Calculated properties

## clean Si(001)-(2×1) under +3.0% biaxial strain, reaction SiHCl3(g) → SiHCl2* + Cl* (dissociative adsorption; the two halves go to the two atoms of one dimer) at whichever two nearby dimer atoms give the lowest path (bare Si and bare Si), 2.51 nm² supercell
transition-state theory on rev-vdW-DF2//r2SCAN+rVV10 results
remark: r2SCAN+rVV10 missed its lab check on barriers; a barrierless path may exist
log10 of the rate of crossing the barrier in s⁻¹ (from the gas at 1 Torr, per free site, 400 °C): 2.3
log10 of the rate of crossing the barrier in s⁻¹ (from the gas at 1 Torr, per free site, 600 °C): 2.1
log10 of the rate of crossing the barrier in s⁻¹ (from the gas at 1 Torr, per free site, 800 °C): 2.0
log10 of the rate of crossing the barrier in s⁻¹ (from the gas at 1 Torr, per free site, 1000 °C): 1.9
log10 of the rate constant of crossing the barrier in s⁻¹ (from the adsorbed state, 400 °C): 11.0
log10 of the rate constant of crossing the barrier in s⁻¹ (from the adsorbed state, 600 °C): 11.2

## SiO2(101) surface in the α-cristobalite phase with a silanol number of 4.9 OH/nm² (single silanols), etch step (*O)3SiBr + HF(g) → (*O)3SiF + HBr(g) (HF replacing Br), cell area 1.63 nm²
transition-state theory on RPBE//r2SCAN+rVV10 results
remark: r2SCAN+rVV10 missed its lab check on barriers
log10 of the rate of crossing the barrier in s⁻¹ (from the gas at 1 Torr, per free site, 25 °C): -19.8
log10 of the rate of crossing the barrier in s⁻¹ (from the gas at 1 Torr, per free site, 250 °C): -10.3
log10 of the rate of crossing the barrier in s⁻¹ (from the gas at 1 Torr, per free site, 600 °C): -5.1
log10 of the rate constant of crossing the barrier in s⁻¹ (from the adsorbed state, 25 °C): -13.4
log10 of the rate constant of crossing the barrier in s⁻¹ (from the adsorbed state, 250 °C): -2.3